First-principles data

PET-OMat-S+D3(BJ) (machine-learned potential) predicts that AlAs3Ga3Sb [R3m, No. 160] has a B0 of 62 GPa.
MACE-MPA-0 (machine-learned potential) predicts that Mo2NO5Pb2 [P4/mmm, No. 123] has a B0 of 157 GPa.